Calculated properties

[DFT (r2SCAN)] PbGe3Te4 (Pm): ΔHf = -0.13 eV per atom
[DFT (PBEsol)] Co8Fe (I4/mmm), under uniaxial strain of +2% in the [110] direction: mean atomic volume = 10.6 Å3/atom
[DFT (PBEsol)] AgCNTe (Pnnm): directionally averaged hole effective mass (harmonic mean) = 0.414 m0, median optical transition energy E_med = 4.835 eV
[DFT (r2SCAN)] Au6NbTaZn4 (P4/mmm), under 5 GPa: density of electronic states g(E) within roughly 0.4 eV on either side of the Fermi level = 0.380 states/eV per atom